Simulation summary

## (110) CoFe surface (Pm-3m, No. 221), film 7.9 angstroms in thickness
HSE06 hybrid DFT results
theoretical band gap: 0.00 eV
experiment: bulk CoFe (phase not stated): band gap 0 eV (metallic, no gap)

## ScAuZnIn (F-43m, No. 216), Hg_Zn, 1 of 8 replaced
HSE06 hybrid DFT results
electronic density of states near the Fermi level (within about 0.4 eV): 0.284 states/eV per atom

## (11-20) RaCa2As2 surface (P-3m1, No. 164), film 7.3 angstroms in thickness
HSE06 hybrid DFT results
theoretical smallest valence-to-conduction band gap at the same k-point: 1.239 eV

## ordered PtS0.5Se1.5, atomically thin sheet
HISS results
remark: doubtful
conduction band minimum below the vacuum level: 4.38 eV